DFT results

PbRuTeO6 (P312), -2% biaxial strain in the (0001) plane by HISS => atomic volume 13.8 Å³ per atom